Compound	System	Theory	Remark	Result
methylated amorphous SiO2 (a model of SiOCH), with 2.8 Si-CH3 and 1.4 OH per nm², carrying the product of O-H* + Ru(tmm)(CO)3 → O-Ru(CO)3(tmm·H)*	reaction Ru(CO)3(tmm·H)* + H2 → Ru(CO)2(tmm·H)(H2)* + CO, 1.45 nm² surface unit cell, gas-phase pressure of 10 Pa	transition-state theory on rev-vdW-DF2//r2SCAN+rVV10	not checked against measurements; a lower path may exist; one patch of a glass that a learned potential made; the precursor's own reaction is doubtful; the slab may have a lower form; with estimated vibrations	common logarithm of the net per-site reaction rate in s⁻¹ at 150 °C, competition from other reactions ignored -17.1; common logarithm of the net per-site reaction rate in s⁻¹ at 250 °C, competition from other reactions ignored -13.3; common logarithm of the net per-site reaction rate in s⁻¹ at 350 °C, competition from other reactions ignored -10.7; common logarithm of the net per-site reaction rate in s⁻¹ at 450 °C, competition from other reactions ignored -8.8
bare Ru(0001)	reaction [C4H9S]* + SiH3(NiPr2) → NiPr2* + [C4H9S]SiH3 (SiH3(NiPr2) = (diisopropylamino)silane) at a full inhibitor layer of butanethiol (bound by BuSH → C4H9S* + ½ H2; 5.7 per nm²), less one molecule per cell,, 1.57 nm² cell, gas at 10 Pa	transition-state theory on r2SCAN+rVV10	not checked against measurements; from a constrained structure, not a true saddle; the final products' energy is unknown; with estimated vibrations	common logarithm of the net per-site reaction rate in s⁻¹ at 150 °C, competition from other reactions ignored -36.7; common logarithm of the net per-site reaction rate in s⁻¹ at 250 °C, competition from other reactions ignored -29.9; common logarithm of the net per-site reaction rate in s⁻¹ at 350 °C, competition from other reactions ignored -25.2